DFT results

interstitial hydrogen near the interface between SiO2 and Si(111), 2.0 Å into the amorphous SiO2 from interface 1, bonded to 1 O at charge +1, bonded to 1 Si at charge -1 / HSE06 (remark: one site in one model; its rebonding leaves an atom further out short of a bond; the defect moves or rebonds away from this site; this method missed its lab check) / thermodynamic transition level ε(+1/0) relative to the Si valence band maximum 0.58 eV / trap level depth Ec − Et for the +1/0 transition, relative to Ec of silicon 0.55 eV / E(+1/0) − EV, with EV of amorphous SiO2 4.10 eV / conduction band minimum of amorphous SiO2 minus the (+1/0) charge transition level 3.37 eV
interstitial Si near the interface of HfO2/SiO2 on Si(001), 2.6 Å into the amorphous SiO2 from interface 1, the upper (001) face of Si against SiO2, bonded to 2 O at charge +2, bonded to 1 O + 2 Si at charge -2 / HSE06 (remark: one site in one model; one charge is only metastable; its depth differs with its charge; this method missed its lab check) / thermodynamic transition level ε(+2/+1) relative to the Si valence band maximum -0.47 eV / trap level depth Ec − Et for the +2/+1 transition, relative to Ec of silicon 1.59 eV / E(+2/+1) − EV, with EV of amorphous SiO2 3.30 eV / conduction band minimum of amorphous SiO2 minus the (+2/+1) charge transition level 4.17 eV / E(+2/+1) − EV, with EV of amorphous HfO2 2.73 eV / conduction band minimum of amorphous HfO2 minus the (+2/+1) charge transition level 2.82 eV
interstitial Si near the interface of Si4O5N2 on Si(001), 1.6 Å into the Si from interface 1, bonded to 1 N + 1 O + 1 Si at charge +2, bonded to 2 Si at charge -1 / HISS (remark: one site in one model; a metastable level in HSE06; the defect moves or rebonds away from this site; its depth differs with its charge; the same calculation in HSE06 missed its lab check) / thermodynamic transition level ε(+2/+1) relative to the Si valence band maximum 0.78 eV
O vacancy near the interface of a ZrO2 and SiO2 bilayer on Si(001), ZrO2 outermost, 1.8 Å into the amorphous ZrO2 from interface 3, the second interface of SiO2 with ZrO2, at a site bonded to 3 Zr / HSE06 (remark: one site in one model; one charge is only metastable; the glass itself may hold the carrier; this method missed its lab check) / thermodynamic transition level ε(+1/0) relative to the Si valence band maximum 1.29 eV / trap level depth Ec − Et for the +1/0 transition, relative to Ec of silicon -0.17 eV / E(+1/0) − EV, with EV of amorphous ZrO2 4.56 eV / conduction band minimum of amorphous ZrO2 minus the (+1/0) charge transition level 0.50 eV / E(+1/0) − EV, with EV of amorphous SiO2 5.14 eV / conduction band minimum of amorphous SiO2 minus the (+1/0) charge transition level 2.33 eV
O vacancy with added NH near the HfO2/Si(001) interface, 0.3 Å into the amorphous HfO2 from interface 1, the upper (001) face of Si against HfO2 / r2SCAN (remark: one site in one model; one charge is only metastable; the passivant doesn't stay bonded at the defect; its rebonding leaves an atom further out short of a bond; the same calculation in HSE06 missed its lab check) / thermodynamic transition level ε(0/-1) relative to the Si valence band maximum 2.19 eV
interstitial O near the interface of Si2N2O on Si(001), 1.8 Å into the Si from interface 2, bonded to 2 Si at charge 0, bonded to 2 Si at charge -2 / HSE06 (remark: one site in one model; one charge is only metastable; this method missed its lab check) / thermodynamic transition level ε(0/-1) relative to the Si valence band maximum 3.70 eV / trap level depth Ec − Et for the 0/-1 transition, relative to Ec of silicon -2.58 eV / E(0/-1) − EV, with EV of amorphous Si2N2O 5.49 eV / conduction band minimum of amorphous Si2N2O minus the (0/-1) charge transition level -0.48 eV / thermodynamic transition level ε(0/-2) relative to the Si valence band maximum 2.18 eV / trap level depth Ec − Et for the 0/-2 transition, relative to Ec of silicon -1.06 eV
fluorine–nitrogen-vacancy complex in the vicinity of the Si(001)–Si3N4 interface, 2.1 Å into the amorphous Si3N4 from interface 1 / HSE06 (remark: one site in one model; one charge is only metastable; includes a wider rearrangement of the stack; the defect moves or rebonds away from this site; this method missed its lab check) / thermodynamic transition level ε(0/-1) relative to the Si valence band maximum 2.54 eV / thermodynamic transition level ε(0/-2) relative to the Si valence band maximum 2.40 eV